DFT results

trigonal Sn2PdPt3La2(11-20) surface [P3m1], film 9.2 angstroms in thickness
functional: AM05
workfunction: 3.4 eV

tetragonal La5CS4(1 1 0) surface [I4/m], film 6.4 angstroms in thickness
functional: vdW-DF2
workfunction: 3.1 eV

orthorhombic In2IrLa(0 0 1) surface [Cmcm], film 16.3 angstroms in thickness
functional: r²SCAN-L
workfunction: 3.9 eV

BaZnIn4 [Cmcm], (110) surface, 4.5 Å film
functional: DFT (PBEsol)
workfunction: 3.4 eV